Simulation summary

Stillinger-Weber (force field) run on ordered Mo0.5W0.5S2, free-standing 2D crystal, +3% uniaxial strain in its plane, at right angles to a shortest lattice vector finished: strain energy per atom = 8.391 meV atom⁻¹, uniaxial membrane stress (negative in compression) = 3.131 N/m
r²SCAN run on ordered Zr0.5Ti0.5O2 (Pmn2_1), +4.5% shear strain between [100] and [010] finished: strain energy per atom = 2.353 meV atom⁻¹, τ = 0.888 GPa
PBEsol run on ordered Sn0.4Ge0.6S0.4Te0.6 (Cm), -1.6% uniaxial strain along [010] finished: strain energy per atom = 1.448 meV atom⁻¹, longitudinal stress in uniaxial tension (+) or compression (−) = -1.093 GPa
MACE-MPA-0+D3(BJ) (machine-learned potential) run on Hf2ZrS5Se (P3m1), -0.75% biaxial strain in the (0001) plane finished: strain energy per atom = 1.339 meV atom⁻¹, mean in-plane stress σ_∥ (positive = tensile) = -1.313 GPa
PBE+D3(BJ) run on TiSn3Se8 (P-3m1), +2% uniaxial strain along [1-100] finished: strain energy per atom = 2.777 meV atom⁻¹, longitudinal stress in uniaxial tension (+) or compression (−) = 1.826 GPa
PET-MAD-S 1.6 (machine-learned potential) run on Rb4PtPdC4 (P-3m1), +3% biaxial strain in the (0001) plane, other dimensions held finished: strain energy per atom = 8.544 meV atom⁻¹, mean in-plane stress σ_∥ (positive = tensile) = 1.598 GPa
SevenNet-l3i5 (machine-learned potential) run on ordered HfSn0.5Si0.5O4 (I-4m2), +2% biaxial strain in the (100) plane finished: strain energy per atom = 11.69 meV atom⁻¹, mean in-plane stress σ_∥ (positive = tensile) = 6.786 GPa
PET-OMat-S (machine-learned potential) run on CuSiP2 (I-42d), +1.2% biaxial strain in the (001) plane finished: strain energy per atom = 1.501 meV atom⁻¹, mean in-plane stress σ_∥ (positive = tensile) = 1.103 GPa
MACE-MPA-0 (machine-learned potential) run on W2Se3Te, sheet, +2.25% uniaxial strain in its plane, at right angles to a shortest lattice vector finished: strain energy per atom = 5.017 meV atom⁻¹, uniaxial membrane stress (negative in compression) = 2.144 N/m
r²SCAN run on Ba2Sr2Sn3Si5 (Cm), -3% biaxial strain in the (001) plane, other dimensions held (remark: doubtful) finished: strain energy per atom = 23.05 meV atom⁻¹
LDA run on Sc2InN3 (C2/m), -1.6% biaxial strain in the (001) plane (remark: doubtful) finished: strain energy per atom = 8.634 meV atom⁻¹
PBE run on ordered In0.6Al0.4As0.4Sb0.6 (Imm2), +1.5% shear strain between [010] and [100] finished: strain energy per atom = 0.371 meV atom⁻¹, τ = 0.257 GPa
PET-OMat-S (machine-learned potential) run on ordered Si0.5Ge0.5 (P-3m1), +1.6% biaxial strain in the (11-20) plane finished: strain energy per atom = 5.793 meV atom⁻¹, mean in-plane stress σ_∥ (positive = tensile) = 2.601 GPa
MACE-MPA-0+D3(BJ) (machine-learned potential) run on arsenic selenide, free-standing 2D crystal, +1.2% uniaxial strain in its plane, at right angles to a shortest lattice vector finished: strain energy per atom = 0.272 meV atom⁻¹, uniaxial membrane stress (negative in compression) = 0.204 N/m
PET-MAD-S 1.6+D3(BJ) (machine-learned potential) run on HfZrS4 (P-3m1), +2.4% biaxial strain in the (0001) plane, other dimensions held finished: strain energy per atom = 12.82 meV atom⁻¹, mean in-plane stress σ_∥ (positive = tensile) = 3.648 GPa
PBE run on SnSi3O8 (C2), +1% biaxial strain in the (001) plane finished: strain energy per atom = -0.015 meV atom⁻¹, mean in-plane stress σ_∥ (positive = tensile) = 0.331 GPa